Calculated properties

revPBE predicts that orthorhombic Fe$_2$PtPd [Pmmm] (same cell size and shape as Fe$_2$PtNi) has a calculated energy gap of 0.00 eV.

PBE+D3(BJ) gives trigonal Mo$_2$S$_3$Se [P3m1] a V/N of 17.8 Å3/atom.

LDA gives trigonal Ta$_5$MoC$_3$N$_3$ [P3m1] ([11-20] axis strained uniaxially by -2%) a V/N of 10.3 Å3/atom.

PET-OMAD-S (machine-learned potential) predicts that orthorhombic TiTaSi$_4$ [Amm2] has an E$_f$ of -0.55 eV atom⁻¹.